Simulation summary

crystal	symmetry	system	theory	remark	result
amorphous indium gallium zinc oxide with an atomic ratio of In:Ga:Zn = 5:1:3	-	Zn atom (bonded to 5 O; 3.63 Å from the defect) at an O vacancy (charge 0; the missing O was bonded to 1 In, 1 Ga and 1 Zn; nearest metals Ga at 1.4 Å, Zn at 1.6 Å, In at 2.1 Å, Zn at 3.3 Å and Zn at 3.4 Å)	HSE06 on r²SCAN geometries	such values missed their lab check; a learned potential made the glass	quadrupole coupling C_Q of ⁶⁷Zn 22.6 MHz
amorphous Ga-Zn-O with Ga:Zn = 1:2	-	Zn atom (bonded to 4 O; 2.72 Å from the defect) at interstitial H (charge -1; as a hydroxyl; nearest metals Zn at 2.5 Å, Ga at 2.5 Å, Zn at 2.6 Å, Zn at 2.7 Å and Zn at 3.0 Å)	LAK on r²SCAN geometries	such values missed their lab check; a learned potential made the glass; metals trap two of the electrons, and in HSE06 such forms are almost never as stable as charge +1; includes a lasting rearrangement of the glass	quadrupole coupling C_Q of ⁶⁷Zn 31.0 MHz
ordered Mg0.75Cd0.25Te	P-43m, no. 215	Mg-site Gd, an ordered alloy, with the pure elements as reservoirs	rev-vdW-DF2 with HSE06 band edges	the guest's 4f shell is frozen; not checked against measurements	formation energy with Fermi level in mid gap -0.31 eV; most stable charge with Fermi level in mid gap 1 e
gaseous IrHF2	-	name: difluorohydridoiridium	binary-encounter-Bethe (BEB) theory on G0W0 levels//ωB97X-D3(BJ)	not checked against measurements	total electron-impact ionization cross section at 10 eV 0.00135 Å²; total electron-impact ionization cross section at 12 eV 0.256 Å²; total electron-impact ionization cross section at 15 eV 0.921 Å²; total electron-impact ionization cross section at 20 eV 2.64 Å²; total electron-impact ionization cross section at 30 eV 5.27 Å²; total electron-impact ionization cross section at 50 eV 7.63 Å²
initially bare Nb(110), after adsorbing 9.8 Br per nm²	-	reaction HBr(g) → Br(surface) + 1/2 H2(g), 0.92 nm² cell	rev-vdW-DF2//r²SCAN+rVV10	r2SCAN+rVV10 missed its lab check	mean reaction energy (from zero up to this coverage) -2.10 eV
H2O* → OH* + H* on Ru(0001) with 3.1 Me-amd per nm²	-	1.59 nm² cell, Me-amd: N,N'-dimethylacetamidinate	harmonic transition-state theory on optB88-vdW//rev-vdW-DF2	the same calculation in rev-vdW-DF2 missed its lab check on clean surfaces' barriers	log10 of the forward rate constant in s⁻¹ (200 °C) 9.6; log10 of the forward rate constant in s⁻¹ (300 °C) 10.2; log10 of the forward rate constant in s⁻¹ (400 °C) 10.6; log10 of the backward rate constant in s⁻¹ (300 °C, per site at unit coverages) 5.4
ZnTe (zinc telluride)	-	complex formed by Zn-site Al and Zn-site Al, charge 0, Cs symmetry, local vibrational mode: the 5th highest of 5, shared by the defect's Al and Al	DFT (r2SCAN)	-	harmonic wavenumber 225 cm-1
reaction Ni(iPr-amd)* → Ni* + iPr-amd* on Al-terminated Ni2Al3(10-11)	-	iPr-amd: N,N'-diisopropylacetamidinate	harmonic transition-state theory on rev-vdW-DF2	this method missed its lab check on barriers	log10 of the forward rate constant in s⁻¹ (200 °C) 2.2; log10 of the forward rate constant in s⁻¹ (300 °C) 4.1; log10 of the forward rate constant in s⁻¹ (400 °C) 5.4; log10 of the backward rate constant in s⁻¹ (300 °C, per site at unit coverages) 2.7
pristine tungsten (110) substrate	-	C atom (bonded to H and 2 C, and to 3 W of the surface) of intact adsorbed Pt(MeCp)Me3, coverage 0.88 per nm²	PBEsol ΔSCF on r²SCAN+rVV10 geometries	not checked against measurements; partly dissociated, with a bond stretched by over 18%; at best metastable, as a reacted form is lower	core-level C 1s binding-energy shift (relative to C bonded to H, 2 C and Pt in gaseous Pt(MeCp)Me3, 1.41, 1.43 and 2.33 Å from its heavy neighbours, after adding the adsorbate-free surface's work function) -0.76 eV
adsorbed BCl3 on a bare monoclinic ZrO2 (001) surface	-	coverage 0.93 per nm², intact	r²SCAN+rVV10	the surface is metastable, as it has a lower form; at best metastable, as a reacted form is lower in r2SCAN+rVV10; a bond of the surface opens	deformation energy of the surface 1.59 eV; deformation energy of the adsorbate 2.85 eV; interaction energy of the deformed adsorbate and surface -7.51 eV; nonlocal dispersion term of the adsorption energy -0.46 eV; zero-point energy change on adsorption 0.03 eV; highest harmonic wavenumber of the adsorbate 1157 cm-1
β-Si3N4(0001) slab carrying 6.0 NH2 and 6.0 NH per square nanometer	-	one impact of a neutral 25 eV Ar atom, incident along the normal, on a line that passes 1.55 Å from H 0.1 Å above the top and 0.40 Å from H 0.8 Å below the top, slab at 0 K, depths below the host's highest atom, negative above it	r²SCAN molecular dynamics	one trajectory, not a mean	kinetic energy of the slab (at 228 fs) 4.96 eV
amorphous In-Ga oxide (In:Ga = 3:1)	-	O atom (bonded to 2 In and 1 Ga; 3.74 Å from the defect) at an O vacancy holding one H (charge +1; as H on metal; the missing O was bonded to 2 In and 2 Ga; nearest metals Ga at 1.9 Å, In at 2.3 Å, Ga at 2.4 Å, In at 2.5 Å and Ga at 3.4 Å)	LAK on r²SCAN geometries	such values missed their lab check; a learned potential made the glass; the structure isn't a minimum in HSE06; includes a lasting rearrangement of the glass	quadrupole coupling C_Q of ¹⁷O 5.10 MHz
a single Ru adatom on Ta(110) with Pb in a quarter of its top layer	-	-	DFT (PBEsol)	the same calculation in r2SCAN+rVV10 missed its lab check on metal adatoms; the added element's arrangement is assumed	adsorption energy from the free atom (negative if bound) -7.105 eV
gaseous Ge2H4	-	name: digermene	binary-encounter-Bethe (BEB) theory on G0W0 levels//ωB97X-D3(BJ)	not checked against measurements	electron-impact ionization rate coefficient (Maxwellian electrons, kT = 2 eV) 8.9e-16 m³/s; electron-impact ionization rate coefficient (Maxwellian electrons, kT = 3 eV) 5e-15 m³/s; electron-impact ionization rate coefficient (Maxwellian electrons, kT = 5 eV) 2.4e-14 m³/s; electron-impact ionization rate coefficient (Maxwellian electrons, kT = 10 eV) 9.6e-14 m³/s
ZrN (zirconium nitride)	Fm-3m, no. 225	vacancy-mediated K diffusion, on Zr's site, paired with a vacancy of Zr	PBEsol on r²SCAN geometries	the same calculation in r2SCAN missed its lab check	activation energy of diffusion at a fixed vacancy concentration 4.19 eV
fluorinated wurtzite ZnO(10-10), with 11.9 F per nm²	-	etch step *ZnF + HF(g) → *ZnF-F + H (on 1 O), where F is shared with Zn and Zn (HF splitting its H-F bond), at a site with one Zn that starts bonded to O at 1.88, O at 1.93, O at 1.99 and F at 2.05 Å, 1.34 nm² cell	r²SCAN+rVV10	not checked against measurements; a higher saddle may lie on the way; the saddle covers only a later part of the step; the saddle covers only part of the step; the surface is metastable, as it has a lower form	reverse barrier 0.28 eV